Simulation summary

With r2SCAN meta-GGA, we obtain for titanium niobium molybdenum silicide (Ti2Nb3MoSi2) (C2) an average distance between Nb and its 14 nearest neighbours of 2.916 Å and an average distance between Ti and its 14 nearest neighbours of 2.919 Å.
With r2SCAN meta-GGA, we obtain for intermetallic Ta3NbW3 (Amm2) an average distance between Nb and its 14 nearest neighbours of 3.005 Å.
Calculations on Nb5WPtAl (Pmm2) with r2SCAN meta-GGA yield an average distance between Nb and its 14 nearest neighbours of 2.989 Å.
Calculations on intermetallic TiNbNi2 (Imma) with r2SCAN meta-GGA yield an average distance between Nb and its 14 nearest neighbours of 2.839 Å.
Calculations on NbV2Cr (C2/m) with DFT (PBEsol) yield an average distance between Nb and its 14 nearest neighbours of 2.787 Å.
With r2SCAN meta-GGA, we obtain for intermetallic TaNb3Ru2 (Amm2) an average distance between Nb and its 14 nearest neighbours of 2.967 Å.
With r2SCAN meta-GGA, we obtain for ZrNbV4Ir2 (Pm) an average distance between Nb and its 14 nearest neighbours of 2.881 Å and an average distance between V and its 14 nearest neighbours of 2.870 Å.
With DFT (PBEsol), we obtain for TaNbV10 (C2/m) an average distance between Nb and its 14 nearest neighbours of 2.825 Å and an average distance between Ta and its 14 nearest neighbours of 2.822 Å.